First-principles data

Calculations on an O atom (bonded to S) of intact adsorbed MeSO3H on bare Co(0001) slab (areal coverage of 1.19 per square nanometer) with r2SCAN+rVV10 (remark: at best metastable, as a reacted form is lower) yield an internuclear distance of the oxygen-sulfur bond of 1.42 Å and a height relative to the topmost heavy atom of the surface before adsorption of 4.6 Å.